Calculated properties

1. near-interface N dangling bond in Al2O3/Al0.25Ga0.75N(0001) with two N-Ga back bonds and one N-Al back bond, 1.1 Å into the Al0.25Ga0.75N from interface 2, the N face, (000-1), of Al0.25Ga0.75N against Al2O3, total charge 0, reaction: N-H + H′2 → N-H′ + HH′: RPBE (remark: one path at one site in one model; not checked against measurements) forward reaction barrier 2.42 eV, reverse reaction barrier 2.42 eV, energy difference between final and initial states, E_f − Ei 0.00 eV
2. amorphous indium-gallium oxide (3:1 In:Ga), In atom (neighbours O at 2.15, 2.18, 2.23, 2.24, 2.27 and 2.36 Å; nearest metal Ga at 3.22 Å; 2.99 Å from the defect) at interstitial H (charge +1; as a hydroxyl; nearest metals In at 2.6 Å, In at 2.7 Å, In at 2.8 Å, In at 2.9 Å and In at 3.0 Å): r2SCAN (remark: such values missed their lab check, which had only other elements; a learned potential made the glass; includes a lasting rearrangement of the glass) ¹¹⁵In C_Q 213 MHz, ηQ 0.28
3. Sc-doped tetragonal (P42/nmc) ZrO2 with Sc on 12.5% of cation sites and compensating vacancies on 3.12% of O sites, unstressed, disorder represented by a single Zr28Sc4O62 quasirandom cell: LDA (remark: not checked against measurements) calculated band gap (counting any defect levels) 3.85 eV
4. dissociation of adsorbed SiHF into adsorbed SiH and F on Mo(321): harmonic transition-state theory on RPBE//rev-vdW-DF2 base-10 logarithm of the forward reaction rate constant in s⁻¹ at 200 °C 7.1, base-10 logarithm of the forward reaction rate constant in s⁻¹ at 300 °C 8.1, base-10 logarithm of the forward reaction rate constant in s⁻¹ at 400 °C 8.7, log10 of the reverse rate constant in s⁻¹ at 300 °C, per site at unit coverages 4.2
5. the Σ17 (410)[001] symmetric tilt grain boundary in rock-salt ZrN: PBEsol (remark: not checked against measurements) grain-boundary energy, γGB 2.407 J m⁻²
6. bare (-111) surface of monoclinic HfO2, C atom (bonded to O and Mo; one of 5 alike) of intact adsorbed Mo(CO)6, surface coverage 0.76 nm⁻²: PBEsol ΔSCF on r2SCAN+rVV10 geometries (remark: not checked against measurements) core-level C 1s binding-energy shift (relative to C bonded to O and Mo in gaseous hexacarbonylmolybdenum) -1.51 eV
7. TiSi in Pnma, interstitial N, under 1 bar each of NH3 and H2, if no compound forms: r2SCAN (remark: not checked against measurements) log₁₀ solubility of N (N/host atomic ratio) at 100 °C -15.0, log₁₀ solubility of N (N/host atomic ratio) at 400 °C -7.7, log₁₀ solubility of N (N/host atomic ratio) at 800 °C -4.1
8. bare CoO(100), reaction Co(acac)2* + 2 H* (on O) → Co vacancy holding 2 H + Co(acac)2(g) at a top Co atom (originally bonded to 5 O), 1.42 nm² cell: rev-vdW-DF2//r2SCAN+rVV10 (remark: not checked against measurements; a structure isn't fully relaxed; another spin state is close in energy; its electronic state is in doubt) desorption energy (E_des) of the etch product 1.85 eV
9. gas-phase dissociative electron attachment e⁻ + Cu(acac)(C2H4) → Cu(acac)⁻ + C2H4, acac: acetylacetonato: B2GP-PLYP-D3(BJ)//ωB97X-D3(BJ) (remark: not checked against measurements) reaction threshold energy from thermochemistry at 0 K 1.44 eV
10. the gas-phase reaction AsH2(tBu) + H2O → AsH(tBu)(OH) + H2: r2SCAN-D4//PBE0-D3(BJ) (remark: not checked against measurements) heat of reaction at 298 K (ΔH, negative if exothermic) 21.3 kJ mol⁻¹
11. amorphous In-Ga-Zn-O (In:Ga:Zn = 2:3:1), In atom (bonded to 5 O; to 6 O without the defect; 2.64 Å from the defect) at an O vacancy holding one H (charge +1; as H on metal; the missing O was bonded to 1 In, 2 Ga and 1 Zn; nearest metals Ga at 2.0 Å, Ga at 2.2 Å, Zn at 2.2 Å, In at 2.6 Å and Ga at 2.9 Å): HSE06 on r2SCAN geometries (remark: such values missed their lab check, which had only other elements; a learned potential made the glass; includes a lasting rearrangement of the glass) ¹¹⁵In C_Q -174 MHz
12. Si(001) channel with Al-doped HfO2/SiO2 as gate dielectric, Si dangling bond (backed by three Si) (charge +1; 1.0 Å into the Si from the Si/SiO2 interface at the channel's lower face; nearest its centre are Si at 0.0 Å, Si at 2.3 Å and Si at 2.3 Å) in a stack: PBEsol on HSE06 geometries (remark: atoms' shifts narrowly missed their lab check; one small model of the interface) change in Si 2p binding energy on introducing the defect (initial-state model, 2-atom average for the lower-valued of 2 kinds of site 4.0 Å from the defect centre) 0.18 eV, defect-induced initial-state Si 2p binding-energy shift for one atom 4.0 Å from the defect center (higher-valued of 2 site types at that distance) 0.25 eV, initial-state contribution to the defect-induced O 1s binding-energy shift of an atom 4.0 Å from the defect's center 0.06 eV
13. tetragonal zirconium dioxide, Ir_Zr defect: DD-RSH-CAM nearest-neighbour Ir–O distance, charge state +7 1.77 Å, off-center displacement of Ir (charge state +7) 0.05 Å, nearest-neighbour Ir–O distance, charge state +6 1.78 Å, off-center displacement of Ir (charge state +6) 0.07 Å, nearest-neighbour Ir–O distance, charge state +2 1.84 Å, off-center displacement of Ir (charge state +2) 0.47 Å
14. self-trapped holes (a peroxide at charge +2) in amorphous In-Ga oxide (In:Ga = 1:5), on atoms within a few Å of an O site at the top of the valence band, originally bonded to Ga at 1.82 Å, Ga at 2.07 Å, In at 2.08 Å: HISS (remark: a learned potential made the glass; not checked against measurements, and a related check on crystals missed; one site in one model) transition level (2+/0) below Ec 2.79 eV, transition level (2+/0) above Ev 1.39 eV
15. low-density amorphous structure of InGaZnO4 at 5.24 grams per cubic centimetre, O atom (neighbours Ga at 1.84 Å (which has 4 O), Ga at 1.85 Å (4 O), In at 2.16 Å (5 O); 2.94 Å from the defect) at an O vacancy (charge 0; the missing O was bonded to 2 Ga and 1 Zn; nearest metals Zn at 1.4 Å, Ga at 1.7 Å, Ga at 2.8 Å, Ga at 3.6 Å and In at 3.7 Å): LAK with a full core hole on r2SCAN geometries (remark: such values missed their lab check; a learned potential made the glass) oxygen K-edge absorption threshold shift ΔE relative to the same atom in the absence of the defect -0.26 eV, defect-induced shift of the same atom's O K-edge absorption centroid 0.08 eV
16. isolated Ge adatom on the bare TiN(100) surface: rev-vdW-DF2 (remark: the same calculation in r2SCAN+rVV10 missed its lab check on barriers) adatom migration barrier for hopping in the most favourable direction 0.721 eV
17. silanol-terminated SiO2 (α-cristobalite, (101) face) with 4.9 single ≡Si–OH sites per nm², S atom (in a molecule with no bond to the surface; bonded to H and C; accepting an H bond from O) of intact adsorbed BuSH, surface coverage 0.61 nm⁻²: PBEsol ΔSCF on r2SCAN+rVV10 geometries (remark: its lab check passed, but had no case like this) EB(S 2p3/2) (adsorbate-free surface E_vac = 0, calibrated to one experimental line) 169.00 eV
18. neutral Zn atom interacting with a neutral Zr atom in vacuum, lowest-energy electronic solution found, classical scattering integral over the repulsive part of the pair potential, Zn impact on Zr at rest, energy as E_lab: scalar-relativistic r2SCAN (remark: not checked against measurements) nuclear stopping cross section per target atom at a projectile energy of 172 eV 342 eV Å², nuclear stopping cross section per target atom at a projectile energy of 515 eV 629 eV Å², nuclear stopping cross section per target atom at a projectile energy of 1717 eV 1170 eV Å², nuclear stopping cross section per target atom at a projectile energy of 5150 eV 1870 eV Å²
19. Ca-doped tetragonal (P42/nmc) ZrO2 with Ca on 3.12% of cation sites and compensating vacancies on 1.56% of O sites, in-plane cell vectors of the polar phase's (001) plane scaled by +1% biaxial strain, own orientation of lowest energy, one special quasi-random Zr31CaO63 cell: r2SCAN+rVV10 (remark: this method missed its lab check) direction-averaged clamped-strain static permittivity 63.2, clamped out-of-plane static dielectric constant with the c axis lying in the film plane 82.0, lowest principal static κ at fixed strain 19.0, intermediate principal low-frequency dielectric constant at constant strain, ionic plus electronic 74.0, maximum principal value of the clamped static dielectric tensor (constant strain) 96.5
20. hydroxyl-terminated wurtzite ZnO(0001) with bridging OH at a surface density of 5.6 nm⁻², O atom (bonded to H and C, and to Zn of the surface; donating an H bond to O) of intact adsorbed acetic acid, surface coverage 0.92 nm⁻²: r2SCAN on r2SCAN+rVV10 geometries (remark: the slab has an unscreened polarization field; at best metastable, as a reacted form is lower; a bond of the surface opens) Bader atomic charge q(O) in the electronic ground state -1.21 e, Q_Bader of O (final state, incl. core-hole charge) -0.77 e, core-hole-induced increase in the adsorbate's Bader electron count (overestimates CT) 0.30
21. the gas-phase dissociative electron attachment e⁻ + SnCl3 → SnCl2 + Cl⁻: B2GP-PLYP-D3(BJ)//ωB97X-D3(BJ) (remark: not checked against measurements) reaction threshold energy from thermochemistry at 0 K -1.77 eV
22. structural model 2 of the SiO2 film on Si3N4, N atom (bonded to 3 Si at 1.73 to 1.77 Å; 3.2 Å from the defect's centre; 5.2 Å into the amorphous Si3N4 from the interface) at a Si dangling bond (backed by three N) (charge -1; 5.4 Å into the amorphous Si3N4 from the interface) in a stack: PBEsol ΔSCF on HSE06 geometries (remark: atoms' shifts narrowly missed their lab check; one small model of the interface; the defect has rebonded away from its first site) N 1s BE shift vs. the same atom without the defect -0.21 eV, N 1s core-level shift in the initial-state approximation, with respect to the same atom in the absence of the defect -0.21 eV, final-state contribution to the N 1s core-level shift relative to the same atom without the defect 0.00 eV
23. (21-30)-oriented 180° domain wall in MgS with the wurtzite structure, IDB* wall with one kink per 2.5 unit cells, moving by kink propagation, +3% biaxial strain in the basal plane: HSE06 on r2SCAN+rVV10 geometries (remark: not checked against measurements; small changes of the gap are unreliable) calculated band gap (of a single domain, on the supercell's k-mesh) 4.13 eV, calculated band gap (with the walls, on the supercell's k-mesh) 4.10 eV, VBM shift relative to a single domain 0.04 eV, Ec − Ec(single domain) 0.00 eV
24. Σ85 (11 7 0)[001] symmetric tilt grain boundary in bcc W: RPBE (remark: not checked against measurements) W_sep 4.42 J m⁻²